DFT results

| Crystal | Case | Method | Remark | Result |
|---|---|---|---|---|
| low-density amorphous InGaZnO<sub>4</sub> (5.53 g/cm³) | Ga atom (bonded to 4 O; 3.14 Å from the defect) at interstitial H (charge -1; as H on metal; nearest metals Ga at 1.6 Å, Zn at 1.7 Å, Ga at 3.1 Å, Ga at 3.1 Å and Ga at 3.1 Å) | HSE06 on r2SCAN geometries | such values missed their lab check; a learned potential made the glass; usually not the lowest form at this charge; the sign means little, as η is near 1 | quadrupole coupling C_Q of ⁷¹Ga -16.4 MHz |
| In-Ga-Zn oxide (amorphous, 2:1:1 metal atomic ratio) | Ga atom (bonded to 4 O; 2.95 Å from the defect) at interstitial H (charge -1; as H on metal; nearest metals In at 1.8 Å, Zn at 2.0 Å, In at 2.8 Å, In at 2.9 Å and Ga at 2.9 Å) | r²SCAN | such values missed their lab check; a learned potential made the glass; usually not the lowest form at this charge | quadrupole coupling C_Q of ⁷¹Ga 22.5 MHz; field-gradient asymmetry η 0.73 |
| amorphous InGaO_x (In/Ga = 1/5) | Ga atom (bonded to 5 O; 3.88 Å from the defect) at an O vacancy (charge +2; the missing O was bonded to 3 Ga; nearest metals Ga at 2.0 Å, Ga at 2.1 Å, Ga at 2.5 Å, In at 3.0 Å and Ga at 3.3 Å) | r²SCAN | such values missed their lab check; a learned potential made the glass | quadrupole coupling C_Q of ⁷¹Ga -14.7 MHz; field-gradient asymmetry η 0.71 |
| amorphous In-Ga-Zn oxide (In:Ga:Zn = 1:3:2) | Ga atom (bonded to 5 O; 3.93 Å from the defect) at an O vacancy holding one H (charge +1; as H on metal; the missing O was bonded to 1 Ga and 3 Zn; nearest metals Ga at 1.7 Å, Zn at 2.1 Å, Zn at 2.1 Å, Zn at 2.3 Å and Ga at 3.0 Å) | r²SCAN | such values missed their lab check; a learned potential made the glass | quadrupole coupling C_Q of ⁷¹Ga 33.3 MHz; field-gradient asymmetry η 0.14 |
| In-Ga-Zn oxide (amorphous, 2:2:1 metal atomic ratio) | Ga atom (bonded to 4 O; 3.74 Å from the defect) at interstitial H (charge -1; as a hydroxyl; nearest metals In at 2.5 Å, Zn at 2.5 Å, In at 2.9 Å, Zn at 3.0 Å and In at 3.2 Å) | LAK on r2SCAN geometries | such values missed their lab check; a learned potential made the glass; metals trap two of the electrons, and in HSE06 such forms are almost never as stable as charge +1; includes a lasting rearrangement of the glass; the sign means little, as η is near 1 | quadrupole coupling C_Q of ⁷¹Ga 17.0 MHz |
| amorphous In-Ga oxide (In:Ga = 1:1) | Ga atom (bonded to 4 O; 3.73 Å from the defect) at interstitial H (charge -1; as H on metal; nearest metals Ga at 1.6 Å, In at 1.8 Å, Ga at 3.3 Å, In at 3.3 Å and In at 3.5 Å) | r²SCAN | such values missed their lab check; a learned potential made the glass; usually not the lowest form at this charge; includes a lasting rearrangement of the glass | quadrupole coupling C_Q of ⁷¹Ga -13.5 MHz; field-gradient asymmetry η 0.36 |
| amorphous InGaO_x (In/Ga = 1/2) | Ga atom (with a share of the trapped electrons; neighbours O at 1.90, 1.92 and 1.94 Å; nearest metal Ga at 2.42 Å; 1.83 Å from the defect) at an O vacancy (charge 0; the missing O was bonded to 4 Ga; nearest metals Ga at 1.8 Å, Ga at 2.1 Å, Ga at 2.3 Å, Ga at 2.3 Å and Ga at 3.2 Å) | LAK on r2SCAN geometries | such values missed their lab check; a learned potential made the glass | quadrupole coupling C_Q of ⁷¹Ga -28.6 MHz; field-gradient asymmetry η 0.23 |
| In-Ga-Zn oxide (amorphous, 1:3:6 metal atomic ratio) | Ga atom (bonded to 4 O at 1.84 to 1.90 Å), melt-quench model no. 3, without defects | r²SCAN | such values missed their lab check; a learned potential made the glass | quadrupole coupling C_Q of ⁷¹Ga 7.4 MHz; field-gradient asymmetry η 0.54 |
| Ga<sub>2</sub>O<sub>3</sub> with an amorphous structure | Ga atom (bonded to 5 O at 1.88 to 2.01 Å) (the highest in coupling of 3 such), melt-quench model no. 3, without defects | HSE06 on r2SCAN geometries | such values missed their lab check; a learned potential made the glass | quadrupole coupling C_Q of ⁷¹Ga 19.3 MHz |
| amorphous GaZnO_x (Ga/Zn = 1/1) | Ga atom (bonded to 4 O at 1.81 to 1.87 Å), melt-quench model no. 2, without defects | r2SCAN with semicore states | such values missed their lab check; a learned potential made the glass | quadrupole coupling C_Q of ⁷¹Ga 24.5 MHz |
| amorphous In-Ga-Zn oxide (In:Ga:Zn = 3:1:2) | Ga atom (bonded to 4 O at 1.84 to 1.88 Å) (the higher in coupling of 2 such), defect-free, quenched sample 4 | r²SCAN | such values missed their lab check; a learned potential made the glass | quadrupole coupling C_Q of ⁷¹Ga 9.8 MHz; field-gradient asymmetry η 0.17 |
| In-Ga-Zn oxide (amorphous, 3:1:1 metal atomic ratio) | Ga atom (bonded to 4 O; 3.21 Å from the defect) at an O vacancy (charge 0; the missing O was bonded to 2 In and 2 Zn; nearest metals In at 1.7 Å, Zn at 2.1 Å, In at 2.2 Å, Zn at 2.6 Å and Ga at 3.2 Å) | r²SCAN | such values missed their lab check; a learned potential made the glass; the sign means little, as η is near 1 | quadrupole coupling C_Q of ⁷¹Ga 9.5 MHz; field-gradient asymmetry η 0.94 |